First-principles data

We ran DFT-r2SCAN on tetragonal strontium molybdate and found that its crystallographic density D_x is 4.69 g/cc, its decomposition energy (negative if stable) is -256 meV/atom and its cohesive energy E_c is 5.90 eV per atom. In experiments on SrMoO4 (I41/a), the density is 4.662 g/cm³ (scheelite).
We ran DFT-r2SCAN on La₂Th₂CN₃ [R3̄m, No. 166] and found that its computed band gap is 0.00 eV.
When the (110) facet of barium gallium oxide (Ba₁₂Ga₃O₄) [Im3̄, No. 204] is calculated with r²SCAN+rVV10, the surface energy σ is 0.48 J/m².
When scandium titanium cobalt silicide (ScTiCo₂Si₂) [P2₁/m, No. 11] is calculated with DFT-r2SCAN, the crystallographic density D_x is 5.37 g/cc, the cohesive energy E_c is 5.34 eV per atom and the electronic density of states at the Fermi level N(E_F) is 0.297 per eV per atom.
When BaLuYSn₂Se [I4̄m2, No. 119] is calculated with r²SCAN+rVV10, the crystallographic density D_x is 6.82 g/cc, the decomposition energy (negative if stable) is 80 meV/atom, the cohesive energy E_c is 4.73 eV per atom and the electronic density of states at the Fermi level N(E_F) is 0.53 per eV per atom.
We ran DFT-r2SCAN on zinc indium oxide (Zn₂₃In₂O₂₆) [Amm2, No. 38] and found that its crystallographic density D_x is 5.97 g/cc, its decomposition energy (negative if stable) is 88 meV/atom and its cohesive energy E_c is 3.78 eV per atom.
When MgHfPd₂Zn intermetallic [C2/m, No. 12] is calculated with DFT-r2SCAN, the formation energy per atom is -0.60 eV per atom.
When calcium iridium silicide (Ca₂IrSi) [R3m, No. 160] is calculated with r²SCAN+rVV10, the formation energy E_f of the most favorable swap defect between two different elements is 1.36 eV.
We ran optB86b-vdW on zinc phosphorus trisulfide [R3̄, No. 148] and found that its volume per atom is 19.7 A^3/atom.
When tungsten trioxide [P3̄, No. 147] is calculated with DFT-r2SCAN, the elastic shear modulus is 26 GPa and the elastic modulus (E) is 69 GPa.
When CsMo35Sb14P28 [P-6] is calculated with r²SCAN+rVV10, the elastic shear modulus is 23 GPa and the elastic modulus (E) is 59 GPa.
We ran r²SCAN+rVV10 on CsHf₆Te₂Se₂ [P4mm, No. 99] and found that its elastic shear modulus is 28 GPa and its elastic modulus (E) is 70 GPa.
When Li₈TlPb₂BiO₁₂ [P2, No. 3] is calculated with DFT-r2SCAN, the elastic shear modulus is 43 GPa and the elastic modulus (E) is 110 GPa.
We ran DFT-r2SCAN on thorium nickel germanide (ThNiGe) [P6₃/mmc, No. 194] and found that its crystallographic density D_x is 10.04 g/cc, its decomposition energy (negative if stable) is 6 meV/atom, its cohesive energy E_c is 5.63 eV per atom and its electronic density of states at the Fermi level N(E_F) is 0.40 per eV per atom.
When KAl₃As₂S₂ [I4̄m2, No. 119] is calculated with DFT-HSE06, the computed E_g (direct) is 2.53 eV.
When vanadium boride (V₃B₄) [Immm, No. 71] (face: (0 1 5), rich: B) is calculated with DFT-r2SCAN, the surface formation energy of the most stable termination of the (015) facet at the upper limit of the boron chemical potential is 3.21 J/m².
We ran DFT-r2SCAN on Y2BiO2 [I4/mmm] and found that its volume per atom is 20.2 A^3/atom.
We ran DFT-r2SCAN on hafnium zirconium nitride (Hf₆Zr₈N₁₉) [C2/m, No. 12] and found that its elastic shear modulus is 111 GPa and its elastic modulus (E) is 280 GPa.
We ran HSEsol on Zn₁₆Ge₁₅BiSb₃₁Se [P1, No. 1] and found that its volume per atom is 27.9 A^3/atom.
We ran DFT-HSE06 on NaSi2P3 [C2/c] and found that its computed E_g (direct) is 1.51 eV.
We ran r²SCAN+U+rVV10 on indium titanium oxide (In₂Ti₅O₁₁) [P2₁/m, No. 11] and found that its crystallographic density D_x is 3.65 g/cc and its decomposition energy (negative if stable) is 120 meV/atom.
When a half-Heusler HfIrSb(110) slab is calculated with r²SCAN+rVV10, the electron affinity (semilocal DFT) is 3.05 eV and the semilocal ionization energy is 4.47 eV.
When barium calcium telluride (BaCa₄Te₅) [R3̄m, No. 166] is calculated with r²SCAN+rVV10, the bulk modulus K is 39 GPa.
We ran r²SCAN+rVV10 on In₂Ta₃HSe₆ [P3̄c1, No. 165] (face: (0 0 1)) and found that its elongation ratio of the Wulff shape is 1.